DFT results

Crystal & Space group & Case & expt. & Functional & Remark & Result \\
\hline
Ca2AgAuAs2 & - & (11-20) film, about 9 Å thick & - & BEEF-vdW & - & valence band maximum below the vacuum level 4.27 eV \\
Pd5Cu2Sb & I4/mmm & (100) surface, 10.1 Å film & - & DFT-PBEsol & - & surface energy per unit area 1.64 J m⁻² \\
hafnium zirconium carbide Hf$_4$ZrC$_5$ & I4/mmm & - & - & DFT-PBEsol & - & E$_{form}$ -0.99 eV/atom \\
FeIr3Ga2 & P4/mmm & (101) surface, 11.4 Å film & - & DFT-r2SCAN & - & magnetic moment per atom 0.65 Bohr magnetons per atom \\
Mg-Ag-Zn compound Mg$_5$AgZn$_2$ & Fmmm & neutral missing Mg atom (14-fold site), cell size N$_{atoms}$ = 32 & - & TM & - & density of states within about 0.4 eV of the Fermi energy 0.332 states/eV per atom \\
lead aluminum oxide PbAl$_2$O$_4$ & Ama2 & - & - & SevenNet-l3i5 (machine-learned potential) & - & bulk modulus K 65 GPa \\
beta-TiCu$_4$ & - & (100) surface, slab thickness = 8.9 Å & - & DFT (LDA) & doubtful: it includes the strain energy of another functional's geometry & surface energy per unit area 2.26 J m⁻² \\
ScTi2Ir9 & P4/mmm & Ag substituting for Ir (site 1 of 4), 11.1% Ag & - & BLYP & - & density of states within about 0.4 eV of the Fermi energy 0.785 states/eV per atom \\
cadmium mercury sulfide CdHgS$_2$ & P4/mmm & - & - & DFT-PBEsol & - & spectral reflectance at 589 nm 33.13 %; refractive index at a wavelength of 589 nm 3.660; extinction coefficient k at 589 nm 0.422; refractive index at a wavelength of 193 nm 1.232; extinction coefficient k at 193 nm 1.758 \\
Mn-Fe-Sn compound MnFeSn$_4$ & I422 & Cr substitutional on Mn, substitution level 1/4 & - & DFT-r2SCAN & - & lattice parameter along the a axis 6.669 angstrom; c-axis lattice parameter 5.400 angstrom; average distance from the impurity site to the 10 nearest atoms 2.818 angstrom; relative variation of the volume per atom -0.426 % \\
Pb$_3$Sn$_2$Se$_2$Te$_3$ & C2/m & - & - & DFT-r2SCAN & - & calculated minimum direct band gap 0.399 eV \\
γ-Y$_2$Si$_2$O$_7$ & - & Ge substitutional on Si, substitution level 1/8 & - & DFT-r2SCAN & - & ΔE$_{sub}$ 3.83 eV \\
Sr-Ca-Au compound SrCa$_3$Au$_4$ & P4/mmm & neutral missing Ca atom (site 1 of 3), pure-element reservoirs, 32-atom supercell & - & DFT-HSE06 & doubtful: it includes the strain energy of another functional's geometry & E$_{form}$ 1.76 eV \\
WMoSSe3 & P-6m2 & Bi substituting for Mo, 1 in 6 & - & r²SCAN+rVV10 & - & calculated ε(lowest unoccupied) − ε(highest occupied) 0.000 eV \\
GeSi$_5$C$_2$ & P3m1 & S substitutional on C (next to 4 Si), substitution level 1/8 & - & DFT (LDA) & doubtful: it includes the strain energy of another functional's geometry & ΔE$_{sub}$ -0.94 eV \\
cadmium tin telluride CdSn$_2$Te$_3$ & I4/mmm & (100) surface, slab thickness = 4.4 Å & - & DFT-HSE06 & doubtful: this k-mesh is coarse for a metal & EA 3.86 eV \\
Sr2MnTeO6 & I4/m & (100) surface, 8.4 Å film & - & DFT-PBEsol & not the ground state & highest spin magnetic moment among all atomic sites 3.053 μ_B \\
BaZnAlSi2 & I-4m2 & Co substituting for Si, 10% Co & - & DFT-HSE06 & - & density of states within about 0.4 eV of the Fermi energy 0.244 states/eV per atom \\
Lu2ZrO5 & Cmcm & (001) surface, 10.7 Å film & - & rev-vdW-DF2 & - & calculated band gap E$_g$ 3.13 eV \\
Cd$_4$Zn$_4$Se$_7$Te & Pm & Au substitutional on Zn (site 4 of 4), substitution level 1/8 & - & DFT-r2SCAN & doubtful: the moment doesn't fit the electron count, so bands are partly filled on this k-mesh & total spin magnetic moment of the cell 0.716 μ_B; highest spin magnetic moment among all atomic sites 0.156 μ_B \\
Ni & Fm-3m & - & ordered moment 0.6 μB (fcc, for Ni, 0 K, neutron diffraction) & rMS-RPBEl & - & density of states within about 0.4 eV of the Fermi energy 1.211 states/eV per atom; spin polarization near E$_F$ -73.34 %; highest spin magnetic moment among all atomic sites 0.719 μ_B \\
platinum palladium antimonide Pt$_4$Pd$_3$Sb & C2/m & Sn substitutional on Sb, substitution level 1/4 & - & DFT-r2SCAN & - & lattice parameter along the a axis 5.651 angstrom; cell length b 5.652 angstrom; c-axis lattice parameter 8.344 angstrom; average distance from the impurity site to the 12 nearest atoms 2.809 angstrom; relative variation of the volume per atom -0.181 % \\
Ta-Pt-Al compound Ta$_2$PtAl$_3$ & R-3m & neutral Pt-on-Al antisite, cell size N$_{atoms}$ = 24 & - & rev-vdW-DF2 & - & density of states within about 0.4 eV of the Fermi energy 0.550 states/eV per atom \\
MgHg$_3$S$_3$Se & R3m & (11-20) surface, slab thickness = 10.4 Å & - & r²SCAN+rVV10 & doubtful: it includes the strain energy of another functional's geometry & surface energy per unit area 0.41 J m⁻² \\
Ta-Ru compound TaRu & Cmmm & (010) surface, slab thickness = 10.1 Å & - & DFT-HSE06 & doubtful: it includes the strain energy of another functional's geometry & surface energy per unit area 3.00 J m⁻² \\
MoBr3 & Pmmn & Se substituting for Br (site 1 of 4), 1 in 24 & - & DFT (LDA) & - & total spin magnetic moment of the cell 1.001 μ_B; highest spin magnetic moment among all atomic sites 1.673 μ_B \\
strontium zinc oxide Sr$_2$Zn$_3$O$_5$ & Immm & (010) surface, slab thickness = 6.3 Å & - & DFT-HSE06 & - & calculated minimum direct band gap 2.628 eV \\
Sc-Hf-In compound Sc$_2$HfIn & P4/mmm & (110) surface, slab thickness = 6.9 Å & - & r²SCAN+SOC & - & calculated band gap E$_g$ 0.00 eV \\
PuPd2Si2 & I4/mmm & (100) surface, 4.0 Å film & - & DFT-PBEsol & not the ground state & ⟨d$_{NN}$⟩ 2.485 angstrom; film thickness (nucleus to nucleus) 2.243 angstrom; separation of the closest pair of atoms 2.375 angstrom \\
scandium bismuth sulfide Sc$_2$BiS & R-3m & W substitutional on Bi, substitution level 1/7 & - & rVV10 & - & density of states within about 0.4 eV of the Fermi energy 0.651 states/eV per atom \\
Nb-Ni compound NbNi$_8$ & I4/mmm & (100) surface, slab thickness = 7.5 Å & - & DFT-r2SCAN & - & density of states within about 0.2 eV of the Fermi energy 0.891 states/eV per atom; spin polarization near E$_F$ -66.34 %; highest spin magnetic moment among all atomic sites 0.937 μ_B \\
YHI2 & R3m & - & - & PET-OMat-S+D3(BJ) (machine-learned potential) & - & Voigt–Reuss–Hill shear modulus 17.50 GPa; Young's modulus E in the Hill approximation 43.82 GPa; ν (Hill average) 0.252 \\